CsTaTeO₆ [P312, no. 149]
functional: AK13
reciprocal of the direction-averaged inverse hole effective mass: 2.817 m_0

C15 NbCo₂ [Fd3̄m, no. 227], +2% [111] uniaxial strain
functional: r²SCAN+SOC
density of states N(E) averaged over approximately EF ± 0.2 eV: 1.495 states/eV per atom
energy relative to the unstrained structure: 5.325 meV atom⁻¹
applied uniaxial stress (σ > 0 for tension): 6.664 GPa

CaBi₂O₆ [P3̄1m, no. 162], +1% (0001) biaxial strain
functional: DFT (PBEsol)
energy relative to the unstrained structure: 2.025 meV atom⁻¹
average in-plane normal stress (+ tensile, − compressive): 2.192 GPa

Sr2La2O2S3 [C2/m]
functional: HISS
calculated Eg^dir: 3.794 eV